r²SCAN ΔSCF on r²SCAN+rVV10 geometries predicts that a surface Ni atom (bonded to 4 Si, and to F of the adsorbate; 0.1 Å above the adsorbate-free surface's top heavy atom) beside intact adsorbed WF6 on pristine (010) facet of Pnma NiSi (smallest lattice constant b) (adsorbed at a surface density of 0.89 × 10¹⁴ per cm²) (remark: its lab check passed, but had no case like this; the thin slab distorts; the surface is metastable, as it has a lower form; partly dissociated, with a bond stretched by over 18%; at best metastable, as a reacted form is lower) has a core-level Ni 2p3/2 binding-energy shift (relative to the substrate's own line) of -1.01 eV, an initial-state part of the Ni 2p3/2 shift (relative to the substrate's own line) of -0.94 eV and a final-state (screening) part of the Ni 2p3/2 shift (relative to the substrate's own line) of -0.07 eV.